First-principles data

[r²SCAN] In-Ga-Zn oxide (amorphous, 1:3:2 metal atomic ratio), Zn atom (bonded to 4 O; 3.35 Å from the defect) at an O vacancy holding one H (charge +1; as H on metal; the missing O was bonded to 3 Ga; nearest metals Ga at 1.7 Å, Ga at 1.9 Å, Ga at 2.0 Å, Zn at 3.5 Å and Zn at 3.5 Å) (remark: not checked against measurements; a learned potential made the glass; without the cell's charged background, about 0.2 eV higher per unit of positive charge; with the core hole its sign may differ): initial-state Zn 1s core-level shift (CLS) from the mean Zn binding energy in the defect-free film = -0.13 eV, change in the atom's initial-state Zn 1s binding energy on introducing the defect = 0.11 eV
[r2SCAN+rVV10] bare alpha-Al2O3(0001), etch step NF3(g) → F (on 1 Al) + NF2 (on 1 O) (NF3 breaking its N-F bond), cell area 1.37 nm² (remark: not checked against measurements; a lower path may exist): E_a from the adsorbed state = 0.35 eV, apparent activation barrier relative to the separated reactants = -0.25 eV, reverse barrier = 1.75 eV, maximum energy climb along the reaction path, from any state to a later one = 0.35 eV
[ωB97X-D3(BJ)] the gas-phase silylation MoCl5 + Si2H6 → Mo(SiH3)Cl4 + SiH3Cl: ΔS_rxn at 298 K and 1 bar = 9.7 J/(mol K), reaction zero-point energy change ΔE_ZPE = 3.4 kJ mol⁻¹
[r2SCAN+rVV10//rev-vdW-DF2] dissociation of adsorbed ZnBr2 into adsorbed ZnBr and Br on Mo(110) (remark: the same calculation in rev-vdW-DF2 missed its lab check; no saddle, as the path falls straight to the products; a reactant or product has no intact minimum): maximum energy along the proposed reaction path, relative to the gas-phase reactant = -3.08 eV